[DFT-PBEsol] AlBN2 [P-4m2, #115], (110) biaxial strain, ε∥ = +2%, ε⊥ = 0: electron effective mass m* = 0.42 m_e